Computed values

At the HSE06+D3(BJ) level, HfZrTiTe6 (Cm, No. 8) shows a calculated band-gap energy of 0.00 eV.